First-principles data

## neutral Zn atom interacting with a neutral Nb atom in vacuum, lowest state found, referenced to the free atoms
scalar-relativistic PBE0 results
remark: not checked against measurements
two-body interaction energy at 1.3 Å separation: 36.34 eV
two-body interaction energy at 1.4 Å separation: 24.34 eV
two-body interaction energy at 1.5 Å separation: 16.37 eV
two-body interaction energy at 1.6 Å separation: 10.97 eV
two-body interaction energy at 1.8 Å separation: 4.726 eV
two-body interaction energy at 2 Å separation: 1.755 eV

## ordered Hf₀.₅Zr₀.₅O₂ (Pc, #7), antimony dopant on a hafnium site, ordered alloy, ground-state structure in each charge state
DFT-HSE06 results
remark: not checked against measurements
E(+/−) - E_VBM: 3.26 eV
pressure coefficient of ε(+1/-1) − E_V: 24 meV/GPa
rate of change with pressure of E_C − E_T for the (+1/-1) level: -14 meV/GPa